First-principles data

transition-state theory with Eckart tunneling on r2SCAN-D4//ωB97X-D3(BJ) run on gas-phase proton-transfer reaction PtF6 + H2O2 → Pt(OOH)F5 + HF (remark: the same calculation in ωB97M-V missed its lab check on rates; in ωB97M-V at 300 °C it's limited by collisions, so only an upper bound; overstated, as the saddle lies below the reactants; strong spin-orbit coupling is left out) finished: log₁₀ of the rate coefficient in cm³ molecule⁻¹ s⁻¹ at 100 °C in the high-pressure limit = -9.4, log₁₀ of the rate coefficient in cm³ molecule⁻¹ s⁻¹ at 200 °C in the high-pressure limit = -9.3, log₁₀ of the rate coefficient in cm³ molecule⁻¹ s⁻¹ at 300 °C in the high-pressure limit = -9.3, log₁₀ of the rate coefficient in cm³ molecule⁻¹ s⁻¹ at 400 °C in the high-pressure limit = -9.3
r2SCAN+rVV10 run on a single Ni adatom on Pt(111) under 1.5% of biaxial tension (remark: not checked against measurements; the slab's magnetism may be an artefact) finished: surface migration energy by the hopping mechanism, easiest direction = 0.245 eV
HSE06-D3(BJ)//r2SCAN+rVV10 run on α-quartz SiO2(10-10) with 7.6 vicinal silanols per nm², etch step (*O)3Si(OH) + H2O(g) + H2O(g) → (*O)2Si(OH)2 + *OH + H2O(g) (H2O breaking the Si-O back bond, with a second H2O as the proton's relay), 1.31 nm² cell finished: calculated HOMO–LUMO gap of the thin slab before the step, including surface states = 7.54 eV, vacuum-referenced highest occupied eigenvalue of the slab prior to the step = -9.41 eV, vacuum-referenced lowest unoccupied eigenvalue of the slab prior to the step = -1.87 eV, calculated HOMO–LUMO gap of the thin slab after the step (including surface states, any gaseous product removed) = 7.38 eV, position of the slab's highest occupied electronic level after the step and loss of any gaseous product (vacuum level set to zero) = -8.88 eV, slab LUMO energy vs. vacuum after reaction, with any gas-phase product removed = -1.50 eV
HSE06 on r2SCAN geometries run on bare Ge(111), with adatoms and rest atoms (2×2), recoil ejection of Ge from the surface, kick along the outward normal to the Ge atom, which has 4 Ge-Ge bonds to the surface and is outermost, 1.66 nm² cell at 0 K (remark: the same calculation in r2SCAN missed its lab check on differences between elements' cohesive energies) finished: unrelaxed removal energy of neutral Ge (all atoms fixed) = 4.98 eV
HSE06 ΔSCF on r2SCAN+rVV10 geometries run on clean monoclinic HfO2(-111) slab, Cl atom (in Cl2Si; bonded to Si, and to Hf of the surface) of the adsorbed product of the step SiCl3* → SiCl2* + Cl* (earlier: Si2Cl6 dissociates at its bond to SiCl3; SiCl3 = trichlorosilyl), coverage 0.76 per nm² (remark: its lab check passed, but had no case like this; the product may have lower forms) finished: BE(Cl 2p3/2) relative to E_vac of the surface prior to adsorption (single-line experimental calibration) = 205.47 eV
DFT (r2SCAN) run on an O vacancy with added OH near the interface of SiO2 on Si0.75Ge0.25(001) strained to Si, 0.3 Å into the Si0.75Ge0.25 from interface 1 (remark: one site in one model; this method missed its lab check) finished: equilibrium O-H bond length, charge state +1 = 0.984 angstrom, harmonic ν(O-H) at charge state +1 = 3435 cm^-1, anharmonic O-H stretch LVM frequency, charge state +1 = 3205 cm^-1, harmonic vibrational frequency of the O-D stretch, charge +1 = 2501 cm^-1, anharmonic fundamental O–²H stretch wavenumber, charge state +1 = 2379 cm^-1
r2SCAN on HSE06 geometries run on anatase TiO2 (I41/amd), Y–Y defect pair (Y_Ti–Y_Ti), charge -1, spin 1/2, about C1 symmetry, nucleus: Y with 6 O at 2.10 to 2.28 Å, part of the defect, 4.64 Å from the atom with the most spin (remark: the isotropic part lacks core polarization) finished: isotropic hyperfine constant a of yttrium-89 = 0.29 MHz, ⁸⁹Y dipolar hyperfine coupling constant T (A∥ = A_iso + 2T) = -0.02 MHz
RPBE on rescaled rev-vdW-DF2 geometries run on H_Ti in TiSi(210) (Si/Ti-terminated, site depth 3.1 Å), axes b < c < a, H sits at the side of the vacancy, whose formation is included (remark: the same calculation in rev-vdW-DF2 missed its lab check on pure metals) finished: E_f(H_Ti) with μ_H = ½ E(H2, g) and μ_Ti from bulk Ti = 3.08 eV, seg. energy (ref. like site at depth 5.1 Å, negative favors this site) = -0.19 eV
r2SCAN with a full core hole run on amorphous In-Zn-O with In:Zn = 1:3, O atom (of a hydroxyl; neighbours Zn at 2.04 Å (which has 4 O), Zn at 2.07 Å (4 O), In at 2.31 Å (6 O); H at 1.005 Å; 1.01 Å from the defect) at interstitial H (charge +1; as a hydroxyl; nearest metals Zn at 2.2 Å, Zn at 2.5 Å, In at 2.7 Å, In at 2.8 Å and Zn at 2.8 Å), 1 eV broadening, energy scale calibrated to ZnO's measured peak (remark: such values missed their lab check; a learned potential made the glass) finished: photon energy at which the O K-edge absorption cross section first reaches 0.25 Mb = 533.19 eV, center of gravity of the O K-edge absorption from 528 to 548 eV = 539.34 eV, X-ray energy at which the O K-edge absorption has its only peak = 539.2 eV
RPBE//r2SCAN+rVV10 run on bare (10-10) face of GaN with −1.5% strain parallel to the surface, reaction NH3(g) → NH2* + H* (dissociative adsorption; NH2 goes to the Ga atom and H to the N atom) at two bonded surface atoms (bare Ga and bare N), 1.28 nm² cell (remark: r2SCAN+rVV10 missed its lab check on barriers; a state may be no true minimum) finished: reverse barrier = 1.15 eV
LAK on r2SCAN geometries run on amorphous phase of In-Ga-Zn-O with 2:3:1 cation stoichiometry, In atom (bonded to 5 O at 2.08 to 2.27 Å), defect-free, quenched sample 7 (remark: such values missed their lab check, which had only other elements; a learned potential made the glass) finished: ¹¹⁵In quadrupolar coupling constant C_Q = 317 MHz
LAK on r2SCAN geometries run on amorphous phase of In-Ga-Zn-O with 1:1:2 cation stoichiometry, In atom (neighbours O at 2.09, 2.11, 2.16, 2.20 and 2.21 Å; nearest metal In at 3.03 Å; 6.34 Å from the defect) at an O vacancy with one H 3.1 Å away (charge 0; as H on metal; the missing O was bonded to 2 Ga and 1 Zn; the metals nearest to the vacant site are In at 1.9 Å, Zn at 2.2 Å, Ga at 2.7 Å, In at 3.0 Å and Ga at 3.1 Å) (remark: a learned potential made the glass; it may ionize in a larger cell; this form is never the stable one in HSE06) finished: local s spin magnetization inside the PAW sphere = 0.002 electrons, on-site p spin magnetisation within the PAW radius = 0.000 electrons, d component of the site-projected spin magnetisation (PAW sphere) = 0.000 electrons
RPBE//r2SCAN+rVV10 run on LaF3(0001), ligand transfer F* + Zn(acac)2 → acac* + ZnF(acac), which hands acac to a top La atom (originally bonded to 9 F), 1.33 nm² cell (remark: r2SCAN+rVV10 missed its lab check on barriers; a higher saddle may lie on the way; a lower path may exist) finished: intrinsic activation energy (relative to the adsorbed reactant) = 1.10 eV, apparent activation barrier relative to the separated reactants = 1.49 eV, reverse barrier height referenced to the adsorbed products = 0.11 eV, overall energy barrier, desorption included (largest energy rise from any state to any later state) = 1.56 eV
PBEsol on r2SCAN geometries run on MoP (P-6m2), Ga migration by the vacancy mechanism, on Mo's site, paired with a vacancy of Mo, rich limits set by the pure elements or spontaneous vacancies, ignoring other compounds (remark: the same calculation in r2SCAN missed its lab check; a structure wasn't relaxed in its final electronic state; diffusion in real samples may be far faster) finished: activation energy of diffusion with equilibrium vacancies, Mo-rich = 5.80 eV, activation energy of diffusion with equilibrium vacancies, P-rich = 4.27 eV
DFT (r2SCAN) run on BN (F-43m), Mg–S defect pair (Mg_B–S_N), charge 0, atom: Mg with 6 N at 1.79 to 2.44 Å, 1 S at 2.16 Å and 3 B at 2.16 Å, part of the defect finished: ground-state q_Bader(Mg) = 1.55 e
ωB97X-D3(BJ) run on pre-reaction complex of the gas-phase protolysis Nb(CH3)3Cl2 + CH3OH → Nb(CH3O)(CH3)2Cl2 + CH4, singlet finished: d(H–C) for the bond formed by the reaction = 2.32 angstrom, H-C MBO (bond formed on reaction) = 0.00
DFT (LDA) run on tetragonal (P42/nmc) HfO2 with Mg on 6.25% of the cation sites and Mo on 6.25% of the cation sites, stress-free, one quasi-random Hf28Mg2Mo2O64 cell (remark: the same calculation in r2SCAN+rVV10 missed its lab check; the tetragonal cell is distorted, and is tetragonal only on average) finished: energy above the polar orthorhombic phase (Pca2_1) = 26.7 meV per formula unit
binary-encounter-Bethe (BEB) theory on G0W0 levels//ωB97X-D3(BJ) run on gaseous Se(SiMe3)2, name: bis(trimethylsilyl)selenium (remark: not checked against measurements) finished: electron-impact total ionization cross section (TICS) at 70 eV = 31.4 Å², electron-impact total ionization cross section (TICS) at 100 eV = 29.6 Å², electron-impact total ionization cross section (TICS) at 200 eV = 22.5 Å², electron-impact total ionization cross section (TICS) at 500 eV = 12.8 Å², electron-impact total ionization cross section (TICS) at 1000 eV = 7.62 Å²
DFT (r2SCAN) run on amorphous In-Zn-O with In:Zn = 5:1, O atom (bonded to 4 In; 3.47 Å from the defect) at an O vacancy with one H 2.1 Å away (charge -1; as H on metal; the missing O was bonded to 3 In; the metals nearest to the vacant site are In at 1.7 Å, In at 1.8 Å, In at 2.2 Å, In at 3.6 Å and In at 3.9 Å) (remark: such values missed their lab check; a learned potential made the glass; the structure isn't a minimum in HSE06; metals trap two of the electrons, and in HSE06 such forms are almost never as stable as charge +1) finished: ¹⁷O quadrupole coupling C_Q (eQV_zz/h) = 3.56 MHz, quadrupolar asymmetry = 0.54
r2SCAN + T-matrix and Boltzmann transport run on Si-I, Cu interstitial defect (Cu_i), neutral, 1 unpaired electron, 1e20 defects/cm³ (remark: this method missed its lab check; leaves out scattering by the defect's spin or reorientation; sensitive to a small gap between the defect's levels) finished: kL (T = 200 K) = 112 W m⁻¹ K⁻¹, kL (T = 400 K) = 63.6 W m⁻¹ K⁻¹, kL (T = 600 K) = 45.0 W m⁻¹ K⁻¹
hybrid DFT (HSE06) run on interstitial H near the Si3N4/GaN(1-100) interface, 4.6 Å into the amorphous Si3N4 from interface 2, bonded to 1 N at charge +1, bonded to 1 Si at charge -1 (remark: one site in one model; this method missed its lab check) finished: A_iso(1H) of the atom with the highest spin population, q = 0 = 1084.9 MHz
DFT (r2SCAN) run on amorphous phase of In-Ga-Zn-O with 2:1:1 cation stoichiometry, Ga atom (bonded to 5 O; 3.51 Å from the defect) at interstitial H (charge -1; as H on metal; nearest metals In at 1.8 Å, In at 1.9 Å, Zn at 2.7 Å, Zn at 3.0 Å and In at 3.2 Å) (remark: such values missed their lab check; a learned potential made the glass; usually not the lowest form at this charge) finished: ⁷¹Ga QCC (C_Q) = -10.8 MHz, quadrupolar asymmetry = 0.64
HSE06 ΔSCF run on amorphous SiO2 on amorphous InGaZnO4 (model 2), Si atom (bonded to 3 O at 1.59 to 1.64 Å and 1 F at 1.62 Å; bonded to the added F; 0.5 Å into the amorphous SiO2 from the interface) at an O vacancy with added H and F (charge +2; 0.9 Å into the amorphous InGaZnO4 from the interface) in a stack (remark: atoms' shifts narrowly missed their lab check; one small model of the interface; the frozen core made Si's shifts 12% too large in test molecules) finished: change in the same atom's Si 2p binding energy on introducing the defect = 1.72 eV
DFT (r2SCAN) run on (Mg, Zr)-codoped wurtzite AlN (25% and 25% of cation sites, respectively) with consecutive basal planes filled in turn by the dopants, stress-free, Al24Mg12Zr12N48 cell, lowest unconstrained path found for polarization reversal in 48 formula units (remark: not checked against measurements; its saddle is one of uniform reversal) finished: polarization reversal barrier = 55.0 meV per formula unit
collision-limit rate theory on PW6B95-D3(BJ)//ωB97X-D3(BJ) run on gas-phase ligand exchange between ZrF4 and TiCl4 to form ZrClF3 and TiCl3F (remark: not checked against measurements; no saddle was found, and the real rate may be far lower) finished: log10 of an upper bound on the high-pressure-limit rate coefficient in cm³ molecule⁻¹ s⁻¹ at 100 °C = -9.7, log10 of an upper bound on the high-pressure-limit rate coefficient in cm³ molecule⁻¹ s⁻¹ at 200 °C = -9.6, log10 of an upper bound on the high-pressure-limit rate coefficient in cm³ molecule⁻¹ s⁻¹ at 300 °C = -9.6, log10 of an upper bound on the high-pressure-limit rate coefficient in cm³ molecule⁻¹ s⁻¹ at 400 °C = -9.5
RPBE//r2SCAN+rVV10 run on hydroxylated α-Al2O3(0001), with 15.3 bridging OH per nm², reaction O-H* + Ta(NtBu)(NEt2)3 → O-Ta(NtBu)(NEt2)2* + HNEt2 (first ligand exchange), 1.37 nm² cell (remark: not checked against measurements; includes a rearrangement after desorption) finished: desorption energy of the volatile product = -1.70 eV
rev-vdW-DF2 run on an antiparallel bilayer of CdI2-type ZnCl2 on PtS2 sliding from AbC AcB to AbC BaC stacking, sites lettered from the bottom, anions in capitals, strained to a common lattice (remark: not checked against measurements) finished: unit cell length a = 3.548 angstrom, change in the electrostatic potential step (top vacuum minus bottom vacuum) = -77.7 mV, 2D switchable OOP polarization (half the absolute change in dipole moment per area) = 0.344 pC/m, maximum interlayer shear stress for sliding out of AbC AcB stacking = 292 MPa
LAK on r2SCAN geometries run on amorphous In-Ga-O with In:Ga = 1:1, O atom (bonded to 2 In and 1 Ga; 3.52 Å from the defect) at interstitial H (charge -1; as a hydroxyl; nearest metals Ga at 2.6 Å, In at 2.7 Å, In at 2.9 Å, In at 2.9 Å and Ga at 2.9 Å) (remark: such values missed their lab check; a learned potential made the glass; metals trap two of the electrons, and in HSE06 such forms are almost never as stable as charge +1) finished: ¹⁷O quadrupole coupling C_Q (eQV_zz/h) = 4.71 MHz
HSE06 on r2SCAN geometries run on amorphous Ga-Zn-O with Ga:Zn = 2:1, O atom (bonded to 3 Ga; 3.44 Å from the defect) at an O vacancy holding one H (charge +1; as H on metal; the missing O was bonded to 2 Ga and 2 Zn; nearest metals Zn at 1.9 Å, Ga at 1.9 Å, Zn at 2.4 Å, Ga at 2.4 Å and Zn at 3.4 Å) (remark: such values missed their lab check; a learned potential made the glass) finished: ¹⁷O quadrupole coupling C_Q (eQV_zz/h) = 5.33 MHz
DFT (r2SCAN) run on Al3Sc (Pm-3m), Sc-site Be (Be_Sc) finished: net Bader charge of beryllium = 0.41 e, Be magnetic moment = 0 Bohr magnetons, relaxation volume = -5.8 Å³, d_min(Be-Al) = 2.76 angstrom
G0W0@ωB97X-D3(BJ)//ωB97X-D3(BJ) run on gaseous SeH(NHtBu), name: (tert-butylamido)hydridoselenium finished: binding energy of occupied level 7 counted down from the HOMO, degenerate levels counted once = 13.6 eV, binding energy of occupied level 8 counted down from the HOMO, degenerate levels counted once = 14.1 eV, binding energy of occupied level 9 counted down from the HOMO, degenerate levels counted once = 14.9 eV, binding energy of occupied level 10 counted down from the HOMO, degenerate levels counted once = 15.4 eV, binding energy of occupied level 11 counted down from the HOMO, degenerate levels counted once = 15.7 eV, binding energy of occupied level 12 counted down from the HOMO, degenerate levels counted once = 16.3 eV
LC-ωPBE-D3(BJ)/SMD//B3LYP-D4 run on etch reaction of SiH(OH)2-SiH3 with NH4⁺/F⁻ (silicon cluster model, Si-Si bond breaking, aqueous), 3 further explicit waters, etchant at 1 mol/L, its parts already together, associative path (remark: this method missed its lab check) finished: activation free energy at 25 °C (largest rise from the reactants or any earlier minimum) = 69.2 kJ/mol, lg(k/s⁻¹) per bond from Eyring theory at 25 °C and c(preassociated etchant) = 1 mol/L = 0.7